PbNi3 (Pm-3m); PBEsol+DMFT; largest long-lived d-shell local moment in the paramagnetic state: 0.102 μ_B; largest instantaneous d-shell moment m_inst: 0.984 μ_B; m*/m_band: 1.724
Al3Ru5Ta2 (P-1), substitutional Hg on the Al site (Hg_Al) (site 1 of 2), site fraction 1/9; r2SCAN+D3(BJ); substitution energy: 3.43 eV
Sn3Mg (I4/mmm), substitutional In on the Sn site (In_Sn) (site 2 of 2), site fraction 1/24; PBEsol; unit-cell parameter a: 4.557 Å; c lattice constant: 9.629 Å; ⟨dNN⟩ (dopant site, 12-fold coordination): 3.276 Å; relative variation of the volume per atom: -0.058 %
ZnCd2SSe2 (P3m1), neutral S monovacancy (V_S) (next to 1 Cd and 3 Zn), 36-atom supercell; LDA; theoretical max. energy gap near EF: 0.834 eV; theoretical gap between the highest occupied and lowest unoccupied levels: 0.834 eV
PtVNb6 (I4/mmm); PET-OMAD-S (machine-learned potential); B0: 171 GPa
Zn4Cu2La(101) surface (I4/mmm), 4.0-Å-thick slab; HSE06 (remark: doubtful: it includes the strain energy of another functional's geometry); surface energy σ: 1.22 J m⁻²
Cu4MnSe4 (I-42m), (001) surface, 16.7 Å film; PET-OMat-S (machine-learned potential); surface energy σ: 0.52 J m⁻²
φ-In2Ag (I4/mcm), substitutional Hf on the In site (Hf_In), site fraction 1/16; LDA (remark: doubtful: it includes the strain energy of another functional's geometry); substitution energy: 0.50 eV
BaLa2RuO6 (R-3), neutral La vacancy, 40-atom cell, from the pure elements; vdW-DF2 (remark: doubtful: it includes the strain energy of another functional's geometry); formation energy: 5.32 eV
AlGaNSb (Cc), neutral Sb monovacancy (V_Sb), 40-atom supercell, elemental reference states; r2SCAN; formation energy: 2.24 eV
Nb3IrPt2 (P4/mmm); HISS; average DOS within approximately ±0.2 eV of the Fermi level: 0.493 states/eV per atom
Al4ZnAs4Se (R3m); PBEsol; formation enthalpy: -0.48 eV per atom
Pb2Sn2SeTe3 (R-3m); HSE06; theoretical max. energy gap near EF: 0.563 eV; theoretical gap between the highest occupied and lowest unoccupied levels: 0.563 eV
TlNaO2(101) surface (I4_1/amd), 12.8-Å-thick slab; WC; electron affinity χ: 3.49 eV
BaSn2Ge (I-42m); HSE06; volume: 29.3 Å³/atom
Al2CuAu6 (Fmmm); r2SCAN; volume: 16.2 Å³/atom